{"formula": "In5GaN6", "sg": "P31m", "xc": "r2SCAN+D3(BJ)-ATM", "formation energy [eV/atom]": -0.21}
{"formula": "In2GaAlSb4", "sg": "Cm", "xc": "GGA-PBEsol", "formation energy [eV/atom]": -0.09}
{"formula": "SnReTe4", "sg": "P2/m", "xc": "r²SCAN", "remark": "doubtful: it includes the strain energy of another functional's geometry", "formation energy [eV/atom]": 0.01}
{"formula": "MnFeNi6", "sg": "P4/mmm", "xc": "GGA-PBE", "formation energy [eV/atom]": -0.11}
{"formula": "VZrTi2N4", "sg": "C2/m", "xc": "r²SCAN", "formation energy [eV/atom]": -1.75}
{"formula": "HfZrNb2O8", "sg": "C222", "xc": "SevenNet-0 (machine-learned potential)", "formation energy [eV/atom]": -2.92}
{"formula": "TiNbN2", "sg": "P4/mmm", "xc": "GGA-PBEsol", "formation energy [eV/atom]": -1.58}
{"formula": "Pb2Hg4S3Te3", "sg": "P3m1", "xc": "GGA-PBE", "remark": "doubtful: it includes the strain energy of another functional's geometry", "formation energy [eV/atom]": -0.24}